DFT results

Formula & Space group & System & Theory & Remark & Result \\
\hline
alpha-quartz SiO2 & P3221 & C on O's site next to P on Si's site, net spin 2 μB at charge +1 and 1 μB at charge 0 & HISS + one-dimensional multiphonon theory with HSE06 coupling & such values missed their lab check badly, and real capture can be far faster & σ$_{p}$(T = 300 K) for direct multiphonon capture of a hole at a defect of charge 0 1.7e-24 cm² \\
monoclinic zirconium oxide & - & O-site N (NO), O site type: 3 × Zr at mean 2.09 Å, spin polarization 1 μB at q = +2 and 0 μB at q = +1, metastable minimum used for q = +2 & r2SCAN + one-dimensional multiphonon theory with HSE06 coupling & one charge is never the lowest (negative U); other routes probably dominate; such values missed their lab check badly, and real capture can be far faster & direct multiphonon-emission cross section for conduction-band electron capture at 300 K, q = +2 6e-22 cm² \\